[the study of adsorption in HSE06+D4 (starting from r2SCAN's structures)] Mg2RhSnSbO8 (C2), (100) surface, slab: large: OH adsorption energy (HSE06+D4) = 1.75 eV
[the study of adsorption in HSE06+D4 (starting from r2SCAN's structures)] columbite-type zinc metavanadate (0 1 0): OH adsorption energy (HSE06+D4) = 2.04 eV